First-principles data

Mo(111): C<sub>2</sub>H<sub>6</sub>* → 2 CH<sub>3</sub>*; harmonic transition-state theory on r2SCAN+rVV10//rev-vdW-DF2 (remark: the same calculation in rev-vdW-DF2 missed its lab check on barriers); decadic logarithm of the forward rate coefficient in s⁻¹ at 200 °C: -6.6; decadic logarithm of the forward rate coefficient in s⁻¹ at 300 °C: -3.3; decadic logarithm of the forward rate coefficient in s⁻¹ at 400 °C: -0.9; log10 of the backward rate constant in site⁻¹ s⁻¹ at 300 °C and unit coverages: -8.5; log10 γ at 300 °C, γ = reaction probability per gas-surface collision: -14.3
bond scission of adsorbed CH<sub>2</sub>C(C)C(C)CH<sub>2</sub>O that gives CH<sub>2</sub>C(C)C(C)CHO* and H* on ruthenium (0001); harmonic transition-state theory on RPBE//rev-vdW-DF2; decadic logarithm of the forward rate coefficient in s⁻¹ at 200 °C: 3.7; decadic logarithm of the forward rate coefficient in s⁻¹ at 300 °C: 5.3; decadic logarithm of the forward rate coefficient in s⁻¹ at 400 °C: 6.5; log10 of the backward rate constant in site⁻¹ s⁻¹ at 300 °C and unit coverages: 2.1
the reaction CH3NHCH* → CH3NHC* + H* on Ir(111); harmonic transition-state theory on optB88-vdW//rev-vdW-DF2 (remark: the same calculation in rev-vdW-DF2 missed its lab check on barriers); decadic logarithm of the forward rate coefficient in s⁻¹ at 200 °C: 5.4; decadic logarithm of the forward rate coefficient in s⁻¹ at 300 °C: 6.8; decadic logarithm of the forward rate coefficient in s⁻¹ at 400 °C: 7.9; log10 of the backward rate constant in site⁻¹ s⁻¹ at 300 °C and unit coverages: 1.7
Rh(CH<sub>2</sub>CHCH<sub>2</sub>)(CO)<sub>2</sub>* + O* -> Rh(CO)<sub>2</sub>* + CH<sub>2</sub>CH(CH<sub>2</sub>)O* on Rh (211); harmonic transition-state theory on optB88-vdW//rev-vdW-DF2 (remark: the same calculation in rev-vdW-DF2 missed its lab check on barriers; a lower path, on which other bonds change too, may exist); base-10 logarithm of the per-site forward rate constant in s⁻¹ at 200 °C and unit coverages: -12.0; base-10 logarithm of the per-site forward rate constant in s⁻¹ at 300 °C and unit coverages: -7.7; base-10 logarithm of the per-site forward rate constant in s⁻¹ at 400 °C and unit coverages: -4.7; log10 of the backward rate constant in site⁻¹ s⁻¹ at 300 °C and unit coverages: 2.4
reaction Mo(N(CH3)2)4* → Mo(N(CH3)2)3* + N(CH3)2* on Si-terminated tetragonal MoSi2(112) precovered with 15.7 Si per nm², in-plane cell area 1.65 nm²; harmonic transition-state theory on optB88-vdW//rev-vdW-DF2 (remark: the same calculation in rev-vdW-DF2 missed its lab check on clean surfaces' barriers; the surface itself rearranges; the layer rearranges into a lower form than its reference; an adsorbed state may be short-lived; the barrier may be too high, as the path starts above the reactants' lowest state; the search may have missed a lower arrangement of the layer; the layer is metastable); decadic logarithm of the forward rate coefficient in s⁻¹ at 200 °C: 2.2; decadic logarithm of the forward rate coefficient in s⁻¹ at 300 °C: 4.1; decadic logarithm of the forward rate coefficient in s⁻¹ at 400 °C: 5.5